* Sc$_{5}$Ge$_{3}$ (P6$_{3}$/mcm, hexagonal): SOGGA11 D(E) averaged from about 0.4 eV below to about 0.4 eV above E$_{F}$ 0.681 states/eV per atom
* Fe2B (I4/mcm), Ga substituting for B, 6.25% Ga: PBEsol D(E) averaged from about 0.4 eV below to about 0.4 eV above E$_{F}$ 0.860 states/eV per atom, spin polarisation in the vicinity of the Fermi level -8.56 %, total magnetization of the cell 54.37 μ_B, largest single-site spin moment (m$_{max}$) 1.786 μ_B
* Heusler FeCo$_{2}$Ge, bismuth on the cobalt site, 1 out of 16: LDA D(E) averaged from about 0.4 eV below to about 0.4 eV above E$_{F}$ 1.158 states/eV per atom, spin polarisation in the vicinity of the Fermi level -61.75 %, total magnetization of the cell 39.27 μ_B, largest single-site spin moment (m$_{max}$) 2.614 μ_B
* HfZrCN (P3m1, trigonal), neutral hafnium antisite on the zirconium site (site 2 of 3), 36-site supercell: HSE03 D(E) averaged from about 0.4 eV below to about 0.4 eV above E$_{F}$ 0.196 states/eV per atom
* NbPt$_{5}$Pd$_{2}$ (I4/mmm, tetragonal), tantalum on the niobium site, 1 out of 5: HSE06 D(E) averaged from about 0.4 eV below to about 0.4 eV above E$_{F}$ 0.625 states/eV per atom
* Co7Pd (P-6m2), neutral Co vacancy (site 3 of 3), 24-atom cell: r²SCAN+rVV10 D(E) averaged from about 0.4 eV below to about 0.4 eV above E$_{F}$ 0.794 states/eV per atom, spin polarisation in the vicinity of the Fermi level -68.10 %, total magnetization of the cell 38.16 μ_B, largest single-site spin moment (m$_{max}$) 2.022 μ_B
* CaCo$_{2}$In$_{9}$ (P6/mmm, hexagonal), rhodium on the cobalt site, 1 out of 6: PBEsol D(E) averaged from about 0.4 eV below to about 0.4 eV above E$_{F}$ 0.358 states/eV per atom
* Sr3HfNb2O9 (P4/mmm), neutral Nb vacancy, 30-atom cell: PBEsol D(E) averaged from about 0.4 eV below to about 0.4 eV above E$_{F}$ 0.430 states/eV per atom
* Ta3NbAu2 (Fmm2): v2-sregTM D(E) averaged from about 0.4 eV below to about 0.4 eV above E$_{F}$ 0.855 states/eV per atom
* Sc2Rh5CuB2 (P4/mbm), Fe substituting for Cu, 1 in 4: r²SCAN+rVV10 D(E) averaged from about 0.4 eV below to about 0.4 eV above E$_{F}$ 0.429 states/eV per atom, spin polarisation in the vicinity of the Fermi level 0.33 %, total magnetization of the cell 4.527 μ_B, largest single-site spin moment (m$_{max}$) 3.411 μ_B
* Ba$_{2}$Ti$_{6}$O$_{13}$ (C2/m, monoclinic), rubidium on the barium site, 1 out of 4: r2SCAN D(E) averaged from about 0.4 eV below to about 0.4 eV above E$_{F}$ 0.306 states/eV per atom
* ordered Hf$_{0.5}$Zr$_{1.5}$N (Cmmm, orthorhombic), neutral nitrogen monovacancy (site 1 of 3), 24-site supercell: r2SCAN D(E) averaged from about 0.4 eV below to about 0.4 eV above E$_{F}$ 0.540 states/eV per atom